According to LDA, tetragonal strontium bismuth oxide (Sr4Bi2O) [I4/mmm] has a Voigt–Reuss–Hill shear modulus of 30.20 GPa, a Young's modulus (Voigt–Reuss–Hill average) of 74.97 GPa, an elastic constant C11 of 100.8 GPa, an elastic constant C12 of 25.31 GPa and an elastic constant C13 of 24.40 GPa. At the PET-OMat-S (machine-learned potential) level, W3Ru3P2 [Pm] shows a Voigt–Reuss–Hill shear modulus of 89.78 GPa, a Young's modulus (Voigt–Reuss–Hill average) of 239.1 GPa, a ν (Hill average) of 0.332, a vL (polycrystal) of 5.221 km s⁻¹, an aggregate shear-wave velocity VS of 2.621 km s⁻¹ and a ΘD (elastic) of 358.4 K. At the SevenNet-l3i5 (machine-learned potential) level, orthorhombic ordered Zr0.25Hf0.75Si2 [C222] shows a Voigt–Reuss–Hill shear modulus of 64.72 GPa and a Young's modulus (Voigt–Reuss–Hill average) of 163.5 GPa. At the MACE-MPA-0 (machine-learned potential) level, hexagonal titanium tungsten silicide (Ti3W2Si3) [P6_3/mcm] shows a Voigt–Reuss–Hill shear modulus of 110.8 GPa, a Young's modulus (Voigt–Reuss–Hill average) of 280.6 GPa, an elastic constant C11 of 387.9 GPa, an elastic constant C12 of 136.6 GPa, an elastic constant C13 of 74.01 GPa and an elastic constant C33 of 456.0 GPa. According to PBEsol, double perovskite LiBa2ReO6 has a Voigt–Reuss–Hill shear modulus of 49.26 GPa, a Young's modulus (Voigt–Reuss–Hill average) of 126.0 GPa, an elastic constant C11 of 137.0 GPa, an elastic constant C12 of 74.40 GPa and an elastic constant C44 of 66.74 GPa. According to MACE-MPA-0 (machine-learned potential), monoclinic calcium lanthanum titanium oxide (CaLa2TiO6) [P2_1/c] has a Voigt–Reuss–Hill shear modulus of 62.83 GPa, a Young's modulus (Voigt–Reuss–Hill average) of 163.8 GPa, a ν (Hill average) of 0.304, a vL (polycrystal) of 6.335 km s⁻¹, an aggregate shear-wave velocity VS of 3.364 km s⁻¹ and a ΘD (elastic) of 466.5 K. At the PET-OMat-S (machine-learned potential) level, hexagonal La2O3 shows a Voigt–Reuss–Hill shear modulus of 36.19 GPa, a Young's modulus (Voigt–Reuss–Hill average) of 98.14 GPa, an elastic constant C11 of 196.7 GPa, an elastic constant C12 of 118.0 GPa, an elastic constant C13 of 78.75 GPa and an elastic constant C33 of 125.5 GPa. According to PBE, cubic yttrium nitride (YN) [Fm-3m] (cell parameters taken from ScN) has a Voigt–Reuss–Hill shear modulus of 187.8 GPa, a Young's modulus (Voigt–Reuss–Hill average) of 486.8 GPa, an elastic constant C11 of 856.5 GPa, an elastic constant C12 of 167.3 GPa, an elastic constant C44 of 122.1 GPa and a ν (Hill average) of 0.296.